Computed values

[PET-OMat-S (machine-learned potential)] La2MnAlSe6 in Fm-3m (remark: without LO-TO splitting): ω_max(Γ) = 287 cm-1
[HSE] ordered Mg0.5Cd0.5Te in No. 115: computed smallest direct gap = 2.272 eV, polycrystalline shear modulus in the Voigt-Reuss-Hill approximation = 14.14 GPa, Young's modulus (Voigt–Reuss–Hill average) = 37.79 GPa, elastic constant C11 = 61.48 GPa, elastic constant C12 = 21.96 GPa, elastic constant C13 = 32.61 GPa